Simulation summary

When the Pt_Co defect in cubic Co4YNaO8 (F-43m) (1 in 8) is calculated with HSE06, the computed widest DOS gap near the Fermi level EF is 3.476 eV and the computed occupied-unoccupied gap is 0.000 eV.
We ran TPSSh on Cs2K2ZnBiSb (R3m) and found that its average volume per atom is 49.3 A^3/atom.
We ran PBEsol on the Cd_Te^× defect (site 1 of 2) in tetragonal Cd6SSe2Te3 (P-4m2) (24-atom cell, from the pure elements) (remark: doubtful) and found that its defect formation enthalpy ΔHf is 3.00 eV.
We ran r²SCAN on the Ti_Ga defect in chalcopyrite GaCuSe2 (1 in 8) and found that its substitution energy E_sub is -0.73 eV.
We ran BEEF-vdW on the (11-20) face of trigonal NiCo2VSi5 (P3m1) (5.6 Å film) and found that its computed band gap is 0.00 eV.
When monoclinic Cu2Ca2Si (C2/c) is calculated with PET-OMat-S (machine-learned potential), the lowest q = 0 optical phonon frequency ν_opt (minus sign if imaginary) is 98.23 cm-1.
We ran LAK on the As_Ge defect (next to 6 Os and 3 Sc) in hexagonal OsScGe (P-62m) (1 in 9) (remark: doubtful: it includes the strain energy of another functional's geometry) and found that its substitution energy E_sub is 0.23 eV.
We ran r²SCAN on the Si_Ge^× defect (site 6 of 7) in trigonal Sn8Ge7Si (P3m1) (48-atom cell) and found that its average outward relaxation of the first-neighbor shell around the defect is -0.048 angstrom and its maximum change in position of a host atom is 0.049 angstrom.
When ZnCdSn2Sb4 (I-4) is calculated with r²SCAN, the average volume per atom is 33.3 A^3/atom.
We ran r²SCAN on the (100) face of tetragonal Bi2Ti2Sr2OF2 (I4/mmm) (6.1 Å film) and found that its average nearest-neighbor distance is 2.349 angstrom, its extent of the slab's atomic coordinates along the surface normal is 4.507 angstrom and its shortest nearest-neighbor distance is 1.932 angstrom.
We ran BEEF-vdW on triclinic Al5Ga2SiP2Sb6 (P1) (far pair) (remark: doubtful: it includes the strain energy of another functional's geometry) and found that its binding energy Eb of the defect pair (negative for attraction) is -0.113 eV.
We ran r2SCAN+rVV10 on the Vac_Sc^× defect (site 1 of 3) in monoclinic ZrSc3O6 (P2_1/m) (40-atom cell, from the pure elements) and found that its defect formation enthalpy ΔHf is 3.79 eV.
When the (110) face of tetragonal W3Nb2Ta (P4/mmm) (4.5 Å film) is calculated with r²SCAN, the E_surf is 2.98 J/m2.
When the (100) face of orthorhombic TiLaO3 (11.2 Å film) is calculated with HISS, the work function is 3.01 eV.
We ran r²SCAN on Nb4SbSe8 (F-43m) and found that its average volume per atom is 23.6 A^3/atom.
When rhombohedral GaZnRu2Sc4 (R-3m) is calculated with r²SCAN, the N(E) within ~0.4 eV of EF is 0.510 states/eV per atom.